Calculated properties

(101) surface of α-cristobalite SiO2 with 4.9 Q³ silanols/nm², band of the bend of OH bonded to Hf and Si (the higher in wavenumber of 2 such; one mode per cell) at the reacting site after the step Ta-O-H* + HfCl4 → Ta-O-HfCl3* + HCl (earlier: TaCl5 binds at O-H and loses Cl as HCl, then H2O replaces the grafted group's Cl with OH, releasing HCl (four times)), in-plane cell area of 1.6 nm² by DFT (PBEsol) (remark: such values missed their lab check in r2SCAN+rVV10; the product may have lower forms) -> harmonic wavenumber 1040 cm-1